DFT results

At the HISS level, SrHfO$_{3}$ [C2/m] shows a theoretical band-gap energy of 6.07 eV. Experimentally, SrHfO3 (cubic perovskite, Pm-3m) has a band gap of 6.1 eV.
According to PBEsol, Ti$_{2}$MoCu [P4/mmm] has an elastic stiffness constant C$_{13}$ of 105.1 GPa, an elastic stiffness constant C$_{33}$ of 231.0 GPa, an elastic stiffness constant C$_{44}$ of 38.94 GPa, a Poisson's ratio ν$_{H}$ in the Hill approximation of 0.360, an isotropic aggregate V$_{P}$ of 5.547 km s⁻¹ and a polycrystalline shear wave velocity of 2.596 km s⁻¹.
At the r2SCAN level, ordered Cd$_{0.6}$Hg$_{0.4}$S$_{0.2}$Te$_{0.8}$ [Imm2] (remark: doubtful: the gap is so narrow that the bands may be inverted) shows a harmonic average of the effective mass of holes over crystal directions of 0.089 m_e.
According to r2SCAN+rVV10, Tl$_{2}$HSeBr [P2$_{1}$/m] (+2.4% biaxial strain in the (001) plane) has a volume per atom of 27.5 Å³/atom.
At the r2SCAN level, TiNbCu$_{4}$ [Immm] shows a mean density of states in a window of roughly ±0.4 eV centred on E$_{F}$ of 0.448 states/eV per atom.
According to optB86b-vdW, K$_{2}$Ag$_{2}$ThS$_{4}$ [C2/m] has an E$_{f}$ of -1.31 eV per atom.
According to r2SCAN+rVV10, SrH$_{2}$S$_{2}$ [P$\bar{3}$m1] has a volume per atom of 21.6 Å³/atom.
According to HISS+SOC, ScAgS$_{2}$ [P3m1] (remark: without LO-TO splitting) has a highest optical phonon frequency at Γ of 369 cm^-1.
According to r2SCAN-L, YTaN$_{2}$O [Ima2] has a m$_{e}$* of 0.47 m_e.
At the r2SCAN level, Zr$_{3}$B$_{4}$ [Immm] (on the lattice of Ti3B4) shows a mean density of states in a window of roughly ±0.2 eV centred on E$_{F}$ of 0.370 states/eV per atom.
At the EAM (force field) level, MoSi2-type Au$_{2}$Al (+1% biaxial strain in the (110) plane) (remark: without LO-TO splitting) shows a highest optical phonon frequency at Γ of 219 cm^-1.
At the PET-MAD-S 1.6 (machine-learned potential) level, TiNbSnC [P63mc] shows an arithmetic mean of the Voigt and Reuss shear moduli of 73.68 GPa, a Young's modulus (Voigt–Reuss–Hill average) of 184.9 GPa, an elastic stiffness constant C$_{11}$ of 212.2 GPa, an elastic stiffness constant C$_{12}$ of 69.52 GPa, an elastic stiffness constant C$_{13}$ of 87.97 GPa and an elastic stiffness constant C$_{33}$ of 217.2 GPa.
At the PBEsol level, SnPtS4 [P2/m] shows an E$_{f}$ of -0.23 eV per atom.
According to LDA, C40 CrSi$_{2}$ (at 5 GPa) has a theoretical band-gap energy of 0.31 eV. In experiments on CrSi2 (C40 hexagonal, P6222) at ambient pressure, the band gap is 0.35 eV (indirect).
At the PBEsol level, Sc2ZrGaN [P4/mmm] shows an E$_{f}$ of -1.18 eV per atom.
At the PBEsol level, PrAlO3 [R-3c] shows a mean density of states in a window of roughly ±0.4 eV centred on E$_{F}$ of 1.141 states/eV per atom, a spin polarization near E$_{F}$ of 100 % and a max. atomic spin moment m$_{s}$ of 1.893 μ_B.